Simulation summary

With HSE06 ΔSCF on r2SCAN+rVV10 geometries, we obtain for a C atom (bonded to 3 H and C; one of 4 alike) of intact adsorbed Si(OEt)4 on bare α-Al2O3(0001) (coverage 0.73 per nm²) (remark: its lab check passed, but had no case like this) a core-level C 1s binding energy (from the vacuum level of the adsorbate-free surface, calibrated to one measured line) of 291.12 eV. Calculations on a C atom (in CH2O; bonded to 2 H and O, and to O of the surface) of reacted HCHO (turned into CH3O2 (with OH from the slab, on Hf)) on a-HfO2 with OH coverage of 6.7 nm⁻² (adsorption density 0.84 nm⁻²) with PBEsol ΔSCF on r2SCAN+rVV10 geometries (remark: its lab check passed, but had no case like this; one small patch, and a learned potential made the glass; other products may be lower) yield a core-level C 1s binding energy (from the vacuum level of the adsorbate-free surface, calibrated to one measured line) of 291.82 eV. Calculations on a C atom (in C9H16HfN2; bonded to 2 H and N) of the adsorbed product of the step O-Hf(C5H5)(NMe2)2* + H → O-Hf(C5H5)(NMe2)(NMeCH2)* + H2 (earlier: HfCp(NMe2)3 binds at O-H and loses NMe2 as HNMe2) on SiO2(101) (α-cristobalite, single SiOH: 4.9 nm⁻²) (adsorption density 0.61 nm⁻²) with HSE06 ΔSCF on r2SCAN+rVV10 geometries (remark: its lab check passed, but had no case like this; the product may have lower forms; about the mean of a spin-split line) yield a core-level C 1s binding energy (from the vacuum level of the adsorbate-free surface, calibrated to one measured line) of 290.02 eV. With RPBE ΔSCF on r2SCAN+rVV10 geometries, we obtain for a C atom (in C4H10AlO; bonded to H, O and 2 C) of reacted AlMe2(OiPr) (split into C4H10AlO (on Ni and Si) and CH3 (on Si)) on bare, unpassivated NiSi(010) (space group No. 62, Pnma setting, b shortest) (adsorption density 0.44 nm⁻²) (remark: its lab check passed, but had no case like this; the thin slab distorts; the surface is metastable, as it has a lower form; other products may be lower) a core-level C 1s binding energy (from the Fermi level, calibrated to one measured line) of 286.75 eV. With HSE06 ΔSCF on r2SCAN+rVV10 geometries, we obtain for a C atom (in C6H18HfN3; bonded to 3 H and N; one of 6 alike) of the adsorbed product of the step O-H* + Hf(NMe2)4 → O-Hf(NMe2)3* + HNMe2 on (110)-oriented GaAs whose outermost Ga atoms each carry one OH and whose outermost As atoms each carry one H (adsorption density 0.74 nm⁻²) (remark: its lab check passed, but had no case like this; the surface is metastable, as it has a lower form; the product may have lower forms) a core-level C 1s binding energy (from the vacuum level of the adsorbate-free surface, calibrated to one measured line) of 290.13 eV. With RPBE ΔSCF on r2SCAN+rVV10 geometries, we obtain for a C atom (in C8H24N4Ta; bonded to 3 H and N; one of 8 alike) of reacted Ta(NMe2)5 (split into C8H24N4Ta (on Al and Ru), C2H5N (on Al and Ru) and H (on Ru)) on clean (110)-oriented RuAl surface (adsorption density 1.00 nm⁻²) (remark: its lab check passed, but had no case like this; other products may be lower) a core-level C 1s binding energy (from the Fermi level, calibrated to one measured line) of 285.45 eV. Calculations on a C atom (bonded to 3 H and C; one of 4 alike) of intact adsorbed SiH3(NiPr2) on Mo(110) with half a monolayer of O adsorbed at three-fold hollows in a (2×1) pattern (adsorption density 0.89 nm⁻²) with r2SCAN ΔSCF on r2SCAN+rVV10 geometries (remark: its lab check passed, but had no case like this; at best metastable, as a reacted form is lower; the hole is probably overscreened in this small cell) yield a core-level C 1s binding energy (from the Fermi level, calibrated to one measured line) of 284.54 eV. Calculations on a C atom (bonded to 3 H and C; C-C 1.52 Å; one of 3 alike) of gaseous (tert-butylimido)tris(ethylmethylamido)tantalum (Ta(NtBu)(NEtMe)3) (isolated molecule) with RPBE ΔSCF on r2SCAN+rVV10 geometries (remark: its lab check passed, but lacked some of these elements) yield a core-level C 1s binding energy (from the vacuum level, calibrated to one measured line) of 290.02 eV and a core-level C 1s binding-energy shift (relative to C bonded to 4 H in gaseous CH4) of -0.82 eV. Calculations on a C atom (bonded to 2 H and 2 C; C-C 1.52 Å) of intact adsorbed BuSH on bare Ir(111) surface (adsorption density 0.98 nm⁻²) with PBEsol ΔSCF on r2SCAN+rVV10 geometries (remark: its lab check passed, but had no case like this) yield a core-level C 1s binding energy (from the Fermi level, calibrated to one measured line) of 284.35 eV. Calculations on a C atom (in C2H5S; bonded to 3 H and C) of the adsorbed product of the step OH* + EtSH → SEt* + H2O on hydroxylated cubic bixbyite Y2O3(111) (3.1 bridging OH/nm²) (adsorption density 0.52 nm⁻²) with PBEsol ΔSCF on r2SCAN+rVV10 geometries (remark: its lab check passed, but had no case like this; the product may have lower forms) yield a core-level C 1s binding energy (from the vacuum level of the adsorbate-free surface, calibrated to one measured line) of 289.37 eV. With PBEsol ΔSCF on r2SCAN+rVV10 geometries, we obtain for a C atom (in CO; bonded to O, and to 3 W of the surface) of the adsorbed product of the step Ru(dmbd)(CO)3 → Ru(dmbd)(CO)2* + CO* (dmbd = 2,3-dimethylbutadiene) on bare W(110) surface (adsorption density 0.88 nm⁻²) (remark: its lab check passed, but had no case like this; the product may have lower forms) a core-level C 1s binding energy (from the Fermi level, calibrated to one measured line) of 284.97 eV. Calculations on a C atom (bonded to 3 H and N; one of 4 alike) of gaseous bis(tert-butylimido)bis(dimethylamido)molybdenum (Mo(NtBu)2(NMe2)2) (free molecule) with RPBE ΔSCF on r2SCAN+rVV10 geometries (remark: its lab check passed, but lacked some of these elements) yield a core-level C 1s binding energy (from the vacuum level, calibrated to one measured line) of 290.67 eV and a core-level C 1s binding-energy shift (relative to C bonded to 4 H in gaseous CH4) of -0.17 eV. Calculations on a surface C atom (bonded to 4 Si; 1.5 Å below the surface's top heavy atom; one of 8 alike) of bare 4H-SiC(11-20) with HSE06 ΔSCF on r2SCAN+rVV10 geometries yield a core-level C 1s binding energy (from the vacuum level, calibrated to one measured line) of 288.07 eV and a core-level C 1s binding-energy shift (relative to the substrate's own line) of 0.17 eV. Calculations on a C atom (bonded to 3 H and N; C-N 1.42 Å; one of 2 alike) of intact adsorbed HfCp(NMe2)3 on Ru(0001)-(2×2) with 0.25 ML of O in hcp sites (adsorption density 0.99 nm⁻²) with PBEsol ΔSCF on r2SCAN+rVV10 geometries (remark: its lab check passed, but had no case like this) yield a core-level C 1s binding energy (from the Fermi level, calibrated to one measured line) of 284.97 eV. With PBEsol ΔSCF on r2SCAN+rVV10 geometries, we obtain for a C atom (bonded to 3 H and C; the 2nd highest in binding energy of 3 such) of gaseous di-sec-butylamine (HNsBu2) (free molecule) a core-level C 1s binding energy (from the vacuum level, calibrated to one measured line) of 290.13 eV and a core-level C 1s binding-energy shift (relative to C bonded to 4 H in gaseous CH4) of -0.71 eV. Calculations on a C atom (in a molecule with no bond to the surface; bonded to 3 C and Ru; one of 2 alike) of intact adsorbed Ru(EtCp)2 on a-InGaZnO4 with OH coverage of 6.9 nm⁻² (adsorption density 0.86 nm⁻²) with PBEsol ΔSCF on r2SCAN+rVV10 geometries (remark: its lab check passed, but had no case like this; one small patch, and a learned potential made the glass; the surface is metastable, as it has a lower form) yield a core-level C 1s binding energy (from the vacuum level of the adsorbate-free surface, calibrated to one measured line) of 289.65 eV.